Calculated properties

| Formula | Symmetry | Functional | Electronic DOS in a window of about ±0.2 eV centered on the Fermi energy [states/eV per atom] | Spin polarisation in the vicinity of the Fermi level [%] | Largest on-site spin moment [Bohr magnetons] |
|---|---|---|---|---|---|
| WCoGe | P-62m | BLYP | 1.104 | -21.22 | 0.631 |